Crystal; Symmetry; Method; Remark; top zone-centre optical mode [cm-1]
monoclinic Ge2Si2TaW; C2/m, monoclinic; PET-MAD-S 1.6 (machine-learned potential); without LO-TO splitting; 332
Nb2Co; I4/mmm; r²SCAN; without LO-TO splitting; 225